Calculated properties

## NiSi3P4 (I-42m), Ga_Si (site 1 of 2), 1 out of 12
DFT-LDA results
unit-cell edge length a: 5.143 Å
c-axis length: 10.37 Å
average of the 4 shortest interatomic distances from the doping site: 2.322 Å
per-atom volume change ΔV/V0: 0.677 %

## antifluorite Rb2S (Fm-3m)
DFT (PBEsol) results
unit-cell edge length a: 7.666 Å
experiment: a = 7.64 Å (CaF2 type (C1))